Calculated properties

Y$_3$As$_2$P (P$\bar{3}$m1) was studied in r2SCAN, where its plasma frequency ω$_p$ equals 1.73 eV, its Fermi-surface rms average of v$_F$ equals 5.93 ×10⁵ m/s, its ρ$_0$ × λ equals 99.2 ×10⁻¹⁶ Ω m², its smallest intraband plasma frequency equals 1.72 eV, its maximum plasma energy ħω_p equals 1.74 eV and its resistivity × MFP along the best axis equals 98.5 ×10⁻¹⁶ Ω m². Within r²SCAN shifted to the HSE06 gap + spin-orbit coupling, YAtCl2 (C2/m) is found to have a refractive index at 589 nm in a direction 40° from the a axis of 1.89, a refractive index (589 nm, 49° from c) of 2.07 and a refractive index n$_b$ at 589 nm of 2.08. C$_{15}$H$_{13}$NO$_5$ (P1) was studied in r²SCAN+rVV10, where its average electron effective mass equals 21.00 m_e. Within r2SCAN, palladium monotelluride (PdTe) (Imm2) is found to have an ε$_2$ at 3 eV excluding the intraband (Drude) term of 5.2 and an ε$_2$ at 5 eV excluding the intraband (Drude) term of 6.3. C$_{12}$H$_8$N$_2$O$_4$S (C2/c) was studied in r²SCAN+rVV10, where its ΔH$_f$ equals 0.0 eV/atom. Within r2SCAN, Ti$_6$CuZn$_5$ (Cmmm) is found to have a ⟨V$_{Bader}$⟩(Ti) of 11.9 Å³, a ⟨V$_{Bader}$⟩(Cu) of 18.0 Å³ and a ⟨V$_{Bader}$⟩(Zn) of 18.7 Å³. C$_{14}$H$_{20}$Cl$_2$N$_4$O$_4$ (P$\bar{1}$) was studied in r²SCAN+rVV10, where its shortest H–O bond length equals 1.00 Å, its shortest C–H bond length equals 1.08 Å, its shortest C–O bond length equals 1.24 Å, its shortest C–N bond length equals 1.28 Å, its C–C nearest-neighbor distance equals 1.38 Å and its shortest C–Cl bond length equals 1.75 Å. Within r2SCAN, Sc$_6$MnRu$_5$ (Immm) is found to have a plasma frequency ω$_p$ of 4.09 eV, a Fermi-surface rms average of v$_F$ of 4.24 ×10⁵ m/s, a ρ$_0$ × λ of 13.4 ×10⁻¹⁶ Ω m², a smallest intraband plasma frequency of 3.68 eV, a maximum plasma energy ħω_p of 4.50 eV and a resistivity × MFP along the best axis of 11.9 ×10⁻¹⁶ Ω m². Y$_8$IrGe$_3$Te$_4$ (R$\bar{3}$m) was studied in r²SCAN+rVV10, where its Y 4d PDOS per atom integrated over occupied states equals 1.9, its centroid of the occupied Y 4d PDOS (E$_F$ = 0) equals -2.69 eV, its Ir 5d PDOS per atom integrated over occupied states equals 8.3, its centroid of the occupied Ir 5d PDOS (E$_F$ = 0) equals -2.61 eV, its Ge 4s PDOS per atom integrated over occupied states equals 1.4 and its centroid of the occupied Ge 4s PDOS (E$_F$ = 0) equals -8.06 eV. MnPaPu$_2$O$_8$ (Cmm2) was studied in r²SCAN+U, where its Mn-site μ$_{spin}$ magnitude (incl. SOC) equals 4.25 μB and its net spin magnetic moment including spin–orbit interaction equals 11.68 μB per formula unit. BaRh2Ge2 (I4/mmm) was studied in r2SCAN, where its bulk resistivity times mean free path along the axis where the product is largest equals 36.4 ×10⁻¹⁶ Ω m². Within r²SCAN + spin-orbit coupling, RaBi$_2$F$_{12}$ (P1) is found to have a spin-orbit-induced spin splitting in the valence band of 2 meV and a conduction-electron spin splitting of 0.00 meV. Within r2SCAN, tetragonal europium orthoniobate is found to have an E above hull of 0.0 meV per atom, an energy of cohesion of 6.48 eV/atom and a ρ$_{calc}$ of 6.64 g/cm³. Sc$_6$P$_2$Se$_3$S (C2/m) was studied in r2SCAN, where its shortest Sc–P bond length equals 2.57 Å, its shortest Sc–S bond length equals 2.61 Å and its shortest Sc–Se bond length equals 2.77 Å. Within r²SCAN+rVV10, C3H6Cl9N7OP6 (P-1) is found to have an average C Bader charge of 0.23 e, an average H Bader charge of 0.06 e, an average P Bader charge of 3.42 e, an average O Bader charge of -1.38 e, an average N Bader charge of -2.10 e and an average Cl Bader charge of -0.62 e. Within HSE06, LiTaCl6 (P-31m) is found to have a theoretical E$_g$ of 3.8 eV. Sc4RhGa3 (P4/mmm) was studied in r2SCAN, where its C$_{11}$ equals 119 GPa, its C$_{12}$ equals 91.9 GPa, its C$_{13}$ equals 80.5 GPa, its C$_{33}$ equals 118 GPa, its C$_{44}$ equals 66.6 GPa and its C$_{66}$ equals 70.6 GPa. Within r²SCAN+U, MnInGaF$_6$ (P312) is found to have an effective mass of conduction electrons within the a–b plane of 0.59 m_e and an electron effective mass along the c axis of 0.43 m_e. Within r2SCAN, MgAl5 (Amm2) is found to have a density of states at the Fermi level of 0.37 per eV per atom. Within r2SCAN, BaCu2Ga3 (P6/mmm) is found to have a mean atomic volume of 19 A^3/atom. Within r2SCAN, Rh$_2$In$_2$Ga (P4/mbm) is found to have a shortest Rh–Ga bond length of 2.47 Å and a shortest Rh–In bond length of 2.69 Å. Ir$_2$GaB (Cmcm) was studied in r2SCAN, where its theoretical band-gap energy (incl. SOC) equals 0.00 eV. K$_3$Mo$_2$Br$_9$ (P6$_3$/m) was studied in r²SCAN+U+rVV10 shifted to the HSE06 gap, where its photon energy at which the direct absorption coefficient reaches 1 μm⁻¹ equals 3.54 eV, its theoretical blueshift of the absorption onset from the bandgap equals 0.25 eV, its photon energy at which the direct absorption coefficient reaches 10 μm⁻¹ equals 4.09 eV, its α$_{dir}$(589 nm) equals 0.00 per μm and its theoretical maximum power conversion efficiency of a 0.5 μm thick solar cell from direct absorption equals 1.2 %. Mg2Pd9Sn (P4/mmm) was studied in r2SCAN, where its ε$_2$ at 0.5 eV excluding the intraband (Drude) term equals 113, its ε$_2$ at 0.75 eV excluding the intraband (Drude) term equals 71, its ε$_2$ at 1 eV excluding the intraband (Drude) term equals 37, its ε$_2$ at 1.25 eV excluding the intraband (Drude) term equals 26, its ε$_2$ at 1.5 eV excluding the intraband (Drude) term equals 26 and its ε$_2$ at 2 eV excluding the intraband (Drude) term equals 22.